Computed values

r²SCAN ΔSCF on r²SCAN+rVV10 geometries predicts that an F atom (bonded to Mo, and to Al of the surface) of intact adsorbed MoF6 on F-terminated amorphous Al2O3 (7.2 F nm⁻²) (at a coverage of 0.90/nm²) (remark: not checked against measurements; one small patch, and a learned potential made the glass; the surface is metastable, as it has a lower form; at best metastable, as a reacted form is lower) has a F 1s XPS shift due to initial-state effects, relative to Mo-bound F in MoF6 vapor of 1.25 eV.
r²SCAN ΔSCF on r²SCAN+rVV10 geometries gives an F atom (in FN; bonded to N) of reacted NF3 (split into FN (on O) and 2 × F (on Hf)) on hydroxylated monoclinic HfO2(-111), with 2.3 terminal OH and 2.3 bridging OH per nm² (coverage 0.76 per nm²) (remark: not checked against measurements; other products may be lower) a F 1s XPS shift due to initial-state effects, relative to N-bound F in NF3 vapor of -1.54 eV.